With DFT-LDA, we obtain for CdZn2SeS2 [Cc] (remark: doubtful: it includes the strain energy of another functional's geometry) a mixing enthalpy with respect to Cc CdZn2Se3 and Cc CdZn2S3 of 4.684 meV per atom.